| crystal | symmetry | system | functional | remark | result |
|---|---|---|---|---|---|
| gallium nitride | F-43m, No. 216 | under (111)[1-10] shear, all other stress components relaxed | r²SCAN | this method missed its lab check | theoretical shear strength at the first true-stress peak 18.2 GPa; normalized ideal shear strength τ_max/G 0.222 |
| interstitial hydrogen in amorphous indium gallium oxide (In:Ga = 1:1) | - | averaged over samples | HSE06 + transition-state theory with r2SCAN prefactors | a learned potential made the glass; the activation energy is too high, to judge by measurements | log D (base 10, D in cm²/s) for the +1 charge state at 100 °C -19.6; log D (base 10, D in cm²/s) for the +1 charge state at 200 °C -15.7; log D (base 10, D in cm²/s) for the +1 charge state at 300 °C -13.1 |
| bare Ir(111) | - | band of the skeletal bend at N bonded to two C and two Ir (mixed with the antisymmetric Ir-N stretch of N bonded to two C and two Ir; skeletal bend at Ir bonded to 9 Ir and N; the lower in wavenumber of 2 such; one mode per cell) at the reacting site after the step SiMe3* → SiMe2* + Me* (earlier: SiMe3(NMe2) dissociates at its bond to NMe2), 1.0 nm² cell | r2SCAN+rVV10 | the product may have lower forms | weight of the assigned motion in the band 45 % |
| IGZO | P2/m, No. 10 | W(Ga) defect, ordered Ga/Zn rows, net charge +1, S = 1 spin state, roughly Cs-symmetric | PBEsol on HSE06 geometries | - | total spin population on the Ga atoms 0.09 electrons; total spin population on the In atoms 0.08 electrons; total spin population on the O atoms 0.66 electrons; total spin population on the W atoms 1.10 electrons; total spin population on the Zn atoms 0.07 electrons |
| self-supporting (101)-cut sheet of tetragonal anatase (I41/amd) TiO2 made up of 6 layers of cations | - | 2×1 cell, bare, 1 Ge_Ti per 39 Å² cell, dopants in the second cation layer | r2SCAN+rVV10 | this method missed its lab check | segregation energy of Ge from the film's middle, negative if favorable -0.028 eV per Ge |
| dissociation of adsorbed CH2CHO into adsorbed CH2CO and H on Pt(111) | - | - | harmonic transition-state theory on RPBE//rev-vdW-DF2 | - | log10 of the forward rate constant in s⁻¹ at 200 °C 11.0; log10 of the forward rate constant in s⁻¹ at 300 °C 11.4; log10 of the forward rate constant in s⁻¹ at 400 °C 11.7; lg(k_rev/s⁻¹) at 300 °C, site-normalised, unit coverages 4.3 |
| In-Zn-O in the amorphous phase (In:Zn at. ratio 1:5) | - | O atom (bonded to 1 In and 3 Zn; 3.94 Å from the defect) at an O vacancy holding one H (charge +1; as H on metal; the missing O was bonded to 1 In and 3 Zn; nearest metals Zn at 2.1 Å, Zn at 2.2 Å, Zn at 2.4 Å, In at 2.4 Å and Zn at 3.1 Å) | HSE06 on r2SCAN geometries | such values missed their lab check; a learned potential made the glass; the sign means little, as η is near 1 | nuclear quadrupole coupling constant C_Q of ¹⁷O 2.93 MHz |
| aqueous reaction with reactants S(O)2(OH)(OOH) and SiH2(OH)(GeH3) and products H2SO4 and SiH2(OH)(OGeH3) | - | in pure water, 1 M undissociated molecules, continuum solvation only | LC-ωPBE-D3(BJ)/SMD//B3LYP-D4 | checked against only a few measurements | Gibbs free energy change for the reaction at 25 °C -479.9 kJ/mol |
| reaction Hf(N(CH3)2)3(Cp)* → Hf(cyclo[CCHCHCHCH])(N(CH3)2)3* + H* on Hf/N-terminated HfN(100) | - | - | RPBE//rev-vdW-DF2 | this method puts whole depositions too far uphill; an adsorbate's ring lies on the surface, and has nearly left its metal | ΔEr (each adsorbed species calculated separately) -1.69 eV |
| cubic yttrium oxide | Ia-3, No. 206 | (Si(Y) + F(O)) complex, charge +2, on the Y site with 6 O at 2.25 to 2.33 Å, atom: F with 3 Y at 2.25 to 2.30 Å and 3 O at 2.75 to 2.81 Å, part of the defect | r²SCAN | - | net Bader charge on F in the ground state -0.84 e |
| gas-phase oxidative addition MoHCp(CO)2 + H2 → MoH3Cp(CO)2 | - | - | PW6B95-D3(BJ)//ωB97X-D3(BJ) | the same calculation in ωB97M-V missed its lab check on transition metals' reaction enthalpies | heat of reaction ΔH at 298 K -99.3 kJ/mol |
| GeO2/Ge(001) interface with a nearby oxygen vacancy | - | 5.1 Å into the amorphous GeO2 from interface 2, total charge 0, reaction: Ge-Ge + a free H atom → Ge• + H-Ge, or a bridge of H | LC-ωPBE | one path at one site in one model; not checked against measurements | reverse reaction barrier 2.37 eV |
| hydrolysis of SiF3–OSiF3 (a cluster mimicking SiO2) at the Si–O bond promoted by H3PO4(aq) | - | 3 additional explicit water molecules, 1 M etchant, associative mechanism | r2SCAN-D4/SMD//B3LYP-D4 | this method missed its lab check; the change with temperature is unreliable | log10 of the per-bond transition state theory rate in s⁻¹ at 80 °C in 1 M etchant 6.9; log10 of the per-bond transition state theory rate in s⁻¹ at 160 °C in 1 M etchant 6.2 |
| clean TiN(100) | - | C atom (in CH3; bonded to 3 H, and to Ti of the surface) of the adsorbed product of the step InMe3 → InMe2* + Me*, adsorbate coverage of 0.86 per nm² | PBEsol ΔSCF on r2SCAN+rVV10 geometries | its lab check passed, but had no case like this; the product may have lower forms | C 1s binding energy (referenced to the Fermi level, calibrated to one measured line) 282.93 eV |
| In-Zn-O in the amorphous phase (In:Zn at. ratio 2:1) | - | In atom (bonded to 6 O; to 5 O without the defect; 3.46 Å from the defect) at an O vacancy (charge 0; the missing O was bonded to 1 In and 2 Zn; nearest metals Zn at 1.7 Å, In at 1.8 Å, Zn at 2.4 Å, In at 3.5 Å and In at 3.5 Å) | r²SCAN | such values missed their lab check, which had only other elements; a learned potential made the glass; includes a lasting rearrangement of the glass | quadrupole coupling constant C_Q of ¹¹⁵In -268 MHz; asymmetry ηQ of the quadrupole coupling tensor 0.88 |
| 3C-silicon carbide | - | V(C) defect, net magnetization 1 μB (q = +1), 0 μB (q = 0) | DD-r2SCAN | a lower electronic state was found; such barriers missed their lab check, and real ones can be far lower | electron capture barrier Eb (classical, CCD, initial charge state q = +1) 0.01 eV; electron capture barrier from Marcus theory (initial charge state +1) 0.01 eV; classical thermal barrier for hole capture from the 1D configuration-coordinate model, starting charge state 0 0.82 eV; Eb (Marcus), hole capture, q = 0 0.67 eV |
| Mo3Si | Pm-3n | He migration by the interstitial mechanism, under 1 bar of He, as if the solution stayed dilute and no compound formed | RPBE + harmonic transition-state theory on rescaled r2SCAN geometries and vibrations | not checked against measurements | common logarithm of the permeability coefficient in atoms per metre per second at 100 °C -63.6; common logarithm of the permeability coefficient in atoms per metre per second at 400 °C -28.1; common logarithm of the permeability coefficient in atoms per metre per second at 800 °C -11.6 |
| antimony telluride | - | primary knock-on tellurium atom, tetradymite structure, PKA bonded to 6 Sb, 140-atom supercell at 0 K, r2SCAN+rVV10 lattice constants, recoil direction [0.07 -1 0.93 0.13], 47° off the nearest bond direction, impact parameter 1.9 Å to the Te atom 4.0 Å ahead | r2SCAN molecular dynamics | - | largest single-atom E_kin excluding the struck atom, following a recoil of 6.91 eV 0.6 eV; largest single-atom E_kin excluding the struck atom, following a recoil of 8.29 eV 0.7 eV; largest single-atom E_kin excluding the struck atom, following a recoil of 9.95 eV 0.8 eV; largest single-atom E_kin excluding the struck atom, following a recoil of 11.9 eV 1.1 eV; largest single-atom E_kin excluding the struck atom, following a recoil of 13.1 eV 1.8 eV; largest single-atom E_kin excluding the struck atom, following a recoil of 14.3 eV 2.7 eV |
| amorphous HfO2 with 6.7 OH per nm² | - | C atom (in C7H11HfN; bonded to 3 H and N; one of 2 alike) of the adsorbed product of the step O-H* + O-Hf(C5H5)(NMe2)2* → (O)2Hf(C5H5)(NMe2)* + HNMe2 (earlier: HfCp(NMe2)3 binds at O-H and loses NMe2 as HNMe2), coverage 0.84 per nm² | r2SCAN+rVV10 | one small patch, and a learned potential made the glass; the product may have lower forms | shortest C–H bond 1.09 Å; maximum C–H bond length 1.10 Å; C–N bond length 1.47 Å; perpendicular height above the outermost heavy atom of the adsorbate-free substrate -0.2 Å |
| Cl:Si0.5Ge0.5(100)-(2×1) with both atoms of every dimer singly Cl-terminated | - | surface Cl atom (bonded to Ga of the adsorbate; 0.6 Å below the adsorbate-free surface's top heavy atom) beside reacted GaEt3 (split into C4H10ClGa (with Cl from the slab, on Cl) and C2H5 (on Ge)), adsorbate coverage of 0.82 per nm² | PBEsol ΔSCF on r2SCAN+rVV10 geometries | its lab check passed, but had no case like this; one random arrangement of the alloy; other products may be lower | binding energy Eb of the chlorine 2p3/2 level with respect to the vacuum level of the surface without adsorbates (calibrated to one measured line) 203.73 eV |
| Ta(CH3)3Cl2(ads) → Ta(CH3)3Cl(ads) + Cl(ads) on Si-terminated TaSi2(10-12), CH3-precovered at 6.5 nm⁻² | - | cell cross-section 1.53 nm^2 | RPBE//rev-vdW-DF2 | the surface itself rearranges; the saddle has no imaginary mode on a rigid slab; the layer rearranges into a higher form than its reference, and a lower one may exist; the reactant is unbound in this method, so this means little | reaction barrier measured from the adsorbed reactant 4.12 eV |
| SF6 on suspended monolayer hexagonal BN | - | coverage 0.74 × 10¹⁴ cm⁻², molecular state | RPBE-D3//r2SCAN+rVV10 | not checked against measurements | ΔE_ads (negative means binding) -0.17 eV |
| amorphous In-Ga-Zn-O (In:Ga:Zn = 2:3:1) | - | O atom (bonded to 1 In and 2 Ga; 3.82 Å from the defect) at an O vacancy (charge +2; the missing O was bonded to 2 In, 1 Ga and 1 Zn; nearest metals In at 2.0 Å, Zn at 2.0 Å, In at 2.4 Å, Ga at 2.6 Å and Ga at 3.6 Å) | r²SCAN | such values missed their lab check; a learned potential made the glass | nuclear quadrupole coupling constant C_Q of ¹⁷O 5.07 MHz; asymmetry ηQ of the quadrupole coupling tensor 0.28 |
| gas-phase ligand-exchange reaction NiCl2 + GeH4 → NiHCl + GeH3Cl | - | - | CCSD(T)//ωB97X-D3(BJ) | not checked against measurements; a large T1 diagnostic | heat of reaction ΔH at 298 K 85.2 kJ/mol |
| layered hexagonal (held flat) ZnO with Cd on 8.33% of the cation sites | - | clamped to the wurtzite phase's (0001) plane at +1% biaxial strain, one quasi-random Zn44Cd4O48 cell | LDA | not checked against measurements | lattice constant a 3.250 Å; cell length c 4.769 Å |
| Rh (fcc) sigma-7 (321)[-111] symmetric tilt grain boundary with Ru solute | - | Γ = 1/0.81 atoms/nm² | r²SCAN | not checked against measurements; the host has moments that may be an artifact | segregation energy to the free surface, referenced to a substitutional solute in bulk Rh, without solute migration to another surface site after cleavage (negative favours segregation) 0.38 eV |
| hydrogenated amorphous silicon carbide (a-SiC:H, 42 at.% H, Si40C44H60 cell) | - | reaction Si-C + CH3OH → Si-OCH3 + H-C of one molecule with one Si-C bond, one low-TS site: 1.91 Å Si–C bond, target Si with 1 H and 3 C nearest neighbours, departing C with 1 H and 3 Si nearest neighbours at angles of 101°, 103° and 131° to the bond | r2SCAN+rVV10 | this method missed its lab check on reaction energies; the glass is a bond-switching model | ΔEr with respect to the isolated gas molecule and the empty glass host (exothermic if < 0) -1.35 eV |
| Si(CH3)3(N(C(CH3)(NCH3))(CH3)) adsorbed on Ni(111) | - | - | r2SCAN+rVV10//rev-vdW-DF2 | the same calculation in rev-vdW-DF2 missed its lab check | binding energy to the surface (negative if bound) -1.87 eV; formation energy w.r.t. CH4(g) + NH3(g) + SiH4(g) + H2(g) 3.71 eV |
| SiO2/4H-SiC(1-100) | - | C atom (bonded to 1 C at 1.55 Å and 3 Si at 1.93 to 1.96 Å; bonded to the added C; 1.1 Å into the 4H-SiC from the interface) at interstitial C (charge 0; 0.9 Å into the 4H-SiC from the interface) in a stack | HSE06 ΔSCF | atoms' shifts narrowly missed their lab check; one small model of the interface; includes a wider rearrangement of the stack; atoms move off their sites | C 1s core-level shift (CLS) referenced to the average binding energy inside the 4H-SiC with the defect absent 1.01 eV |
| In-Zn-O in the amorphous phase (In:Zn at. ratio 5:1) | - | H atom (neighbours In at 1.89 Å (which has 5 O), In at 1.92 Å (5 O); nearest O at 2.37 and 2.51 Å) at an O vacancy with one H 3.6 Å away (charge 0; as H on metal; the missing O was bonded to 4 In; the metals nearest to the vacant site are In at 2.0 Å, In at 2.2 Å, In at 2.4 Å, In at 2.5 Å and In at 3.5 Å) | LAK on r2SCAN geometries | not checked against measurements; a learned potential made the glass; it may ionize in a larger cell; this form is never the stable one in HSE06 | isotropic hyperfine constant A_iso of ¹H 15.1 MHz; principal value of A(¹H) with the smallest magnitude 14.3 MHz; ¹H hyperfine interaction along the principal axis of second-strongest coupling 14.5 MHz; A_max(¹H) (hyperfine principal value of largest magnitude) 16.5 MHz |
| F on O's site in amorphous In-Ga-Zn oxide (In:Ga:Zn = 1:3:2) | - | charge +1, as a fluoride ion, with F bonded to Ga at 1.84 Å, In at 2.42 Å | r²SCAN | a learned potential made the glass; it settled at another place or with other bonds | harmonic wavenumber of the highest localised defect vibration (host immobilised) 507 1/cm; AIM charge q(F) of that atom -0.80 e |
| electrode reaction [Ni(NH3)2(H2O)4]³⁺ + e⁻ ⇄ [Ni(NH3)2(H2O)4]²⁺ (aqueous) | - | - | ωB97M-V/SMD//B3LYP-D4 with no outer waters and a literature proton hydration energy | this method missed its lab check; the method's mean absolute error on like measurements is 0.49 V | standard reduction potential vs. SHE 2.97 V |